Calculated properties

rev-vdW-DF2 gives a 3-atom Mo cluster on hydroxylated monoclinic HfO2(-111), with 2.3 terminal OH and 2.3 bridging OH per nm² (lowest-energy structure found, unreacted with the surface) (remark: the same calculation in r2SCAN+rVV10 missed its lab check) a cluster binding energy per atom vs. separated adatoms on the surface (positive = bound) of 1.91 eV, a detachment energy of one atom to an isolated adatom of 2.60 eV, an energy per atom relative to the bulk metal of 3.03 eV and a cluster binding energy per atom with respect to atoms in vacuum (> 0 if bound) of 3.72 eV.
r2SCAN+rVV10 gives W_6 on O-terminated TiN(111), O filling every site of the next N layer (lowest-energy structure found, unreacted with the surface) (remark: this method missed its lab check; an idealized termination) a cluster binding energy per atom vs. separated adatoms on the surface (positive = bound) of 1.44 eV, a detachment energy of one atom to an isolated adatom of 2.34 eV, an energy per atom relative to the bulk metal of 3.04 eV and a cluster binding energy per atom with respect to atoms in vacuum (> 0 if bound) of 5.31 eV.
DFT (PBEsol) gives Au_4 cluster on the clean MgO(100) surface (lowest-energy structure found, unreacted with the surface) (remark: the same calculation in r2SCAN+rVV10 missed its lab check) a cluster binding energy per atom vs. separated adatoms on the surface (positive = bound) of 1.23 eV, a detachment energy of one atom to an isolated adatom of 2.09 eV, an energy per atom relative to the bulk metal of 1.32 eV, a cluster binding energy per atom with respect to atoms in vacuum (> 0 if bound) of 2.41 eV and an E_2 + E_2 − EN (adsorbed clusters, N the total number of atoms) of 0.82 eV.
DFT (PBEsol) gives a cluster of 3 Mo atoms on Si(111) with each top Si atom bonded to one CH3 (lowest-energy structure found, unreacted with the surface) (remark: the same calculation in r2SCAN+rVV10 missed its lab check; an atom lies within the surface; includes the cost of raising sunken adatoms to the surface; rests on an intact structure that is metastable against reacting with the surface) a cluster binding energy per atom vs. separated adatoms on the surface (positive = bound) of -0.61 eV and a detachment energy of one atom to an isolated adatom of 0.22 eV.
rev-vdW-DF2 predicts that a 2-atom Mo cluster on the β-Si3N4(10-10) surface with NH2 and NH groups at 4.5 and 4.5 per nm², respectively (lowest-energy structure found, unreacted with the surface) (remark: the same calculation in r2SCAN+rVV10 missed its lab check; may include a change of the surface itself; rests on an intact structure that is metastable against reacting with the surface) has a cluster binding energy per atom vs. separated adatoms on the surface (positive = bound) of 2.35 eV and a detachment energy of one atom to an isolated adatom of 4.70 eV.
RPBE predicts that Co_6 on clean distorted-cubic TaN(100) (lowest-energy structure found, unreacted with the surface) (remark: the same calculation in r2SCAN+rVV10 missed its lab check; a soft, vacancy-free slab, unlike the real crystal) has a cluster binding energy per atom vs. separated adatoms on the surface (positive = bound) of 0.79 eV, a detachment energy of one atom to an isolated adatom of 1.10 eV, an energy per atom relative to the bulk metal of 1.05 eV, a cluster binding energy per atom with respect to atoms in vacuum (> 0 if bound) of 3.30 eV, an E_4 + E_2 − EN (adsorbed clusters, N the total number of atoms) of 1.70 eV and an E_3 + E_3 − EN (adsorbed clusters, N the total number of atoms) of 1.87 eV.
HSE06+D3(BJ)//r2SCAN+rVV10 predicts that a 2-atom W cluster on bare GaAs(110) (lowest form found, including any reaction with the surface) (remark: the same calculation in r2SCAN+rVV10 missed its lab check; it reacts with the surface, and a lower structure may well be missing; the program warned about an electronic state) has a cluster binding energy per atom vs. separated adatoms on the surface (positive = bound) of 1.56 eV.
RPBE gives titanium cluster containing 5 atoms, supported on tantalum(110) (lowest-energy structure found, unreacted with the surface) (remark: the same calculation in r2SCAN+rVV10 missed its lab check) a cluster binding energy per atom vs. separated adatoms on the surface (positive = bound) of 0.37 eV, a detachment energy of one atom to an isolated adatom of 0.48 eV, an energy per atom relative to the bulk metal of 0.01 eV, a cluster binding energy per atom with respect to atoms in vacuum (> 0 if bound) of 4.81 eV and an E_3 + E_2 − EN (adsorbed clusters, N the total number of atoms) of 0.67 eV.